First-principles data

| formula | space group | case | theory | remark | ω_max(Γ) [1/cm] |
|---|---|---|---|---|---|
| InScFr2I6 | Fm-3m | - | PET-MAD-S 1.6 (machine-learned potential) | without LO-TO splitting | 188 |
| Al2InBN4 | P-42m | +1.2% uniaxial strain along [001] | PBEsol | without LO-TO splitting | 730 |